Calculated properties

| crystal | system | method | remark | result |
|---|---|---|---|---|
| C-type Y2O3 | Ge–Si complex (Ge_Y–Si_Y), charge +2, C1 symmetry, local vibrational mode: the 3rd highest of 4 found about its light atoms | HSE06 at r²SCAN's lattice | its lab check passed, but had no case like this | harm. freq. 767 1/cm |
| bare W(110) slab | N atom (in C8H24N4Ta; bonded to 2 C and Ta) of the adsorbed product of the step Ta(NMe2)5 → Ta(NMe2)4* + NMe2*, at a coverage of 0.88/nm² | r²SCAN+rVV10 | the product may have lower forms | shortest N–C bond length 1.44 Å; maximum bond distance r_max(N–C) 1.45 Å; nitrogen–tantalum bond length 2.05 Å; height relative to the topmost heavy atom of the surface before adsorption 4.6 Å |
| the reaction Zr(N(CH3)2)3(Cp)* → Zr(N(CH3)2)2(Cp)* + N(CH3)2* on Si-terminated ZrSi2(021) (axes c < a < b) | - | harmonic transition-state theory on r²SCAN+rVV10//rev-vdW-DF2 | the same calculation in rev-vdW-DF2 missed its lab check on barriers | 200 °C forward rate constant, log10(k/s⁻¹) 8.0; 300 °C forward rate constant, log10(k/s⁻¹) 8.8; 400 °C forward rate constant, log10(k/s⁻¹) 9.3; log10 kb (s⁻¹ per site, unit coverages) at 300 °C -7.0; reactive sticking coefficient at 300 °C (log10) -0.1 |
| amorphous In-Ga-Zn-O (In:Ga:Zn = 3:1:1) | O atom (bonded to 2 In and 2 Ga at 1.86 to 2.20 Å), defect-free, melt-quenched sample 5 | HSE06 on r²SCAN geometries | such values missed their lab check; a learned potential made the glass; the sign means little, as η is near 1 | ¹⁷O quadrupole coupling constant (C_Q) -1.85 MHz |
| amorphous MgAl2O4 | one H2 molecule, at one cell's lowest site, centred 2.45 Å from the nearest atom of the undisturbed glass, closest contact H to O 2.28 Å | r²SCAN on r²SCAN+rVV10 geometries | not checked against measurements; a learned potential made the glass | incorporation energy relative to the isolated gas species (negative if bound) 0.24 eV |
| β-ZrF4(100) with one added ZrF4 unit | added Zr atom (originally bonded to 6 F) carrying 4 NMe2 (the surface has 4 F fewer), 1.54 nm² cell | r²SCAN+rVV10 | a state may be metastable | q_Bader(Zr) 2.45 e; total Bader charge of the ligands -1.99 e; displacement of the Zr atom toward the vacuum 0.74 Å; minimum bond length of the Zr atom to the surface 2.27 Å; Nb(Zr–surface), remaining 3 |
| aqueous-phase H2O2 oxidation of the SiF3-SiH(SiH3)2 cluster model of Si at its Si-Si bond | stepwise oxidation mechanism, 3 additional explicit waters, etchant concentration 1 mol/L | LC-ωPBE-D3(BJ)/SMD//B3LYP-D4 | this method missed its lab check; the change with temperature is unreliable | log10 of the Eyring rate constant per bond (s⁻¹) at 80 °C and 1 M etchant -0.2 |
| the reaction Ni(tmeda)Cl2* + AlI2* → Ni(tmeda)Cl* + AlClI2* on Al-terminated NiAl(100) | tmeda: tetramethylethylenediamine | r²SCAN+rVV10//rev-vdW-DF2 | the same calculation in rev-vdW-DF2 missed its lab check; an adsorbate has partly split; the barrier may be far too high, as the path may not begin at the reactant's lowest pose; only an estimate, as no saddle converged; further bonds break past the saddle | E_act vs. separately adsorbed reactants 1.24 eV |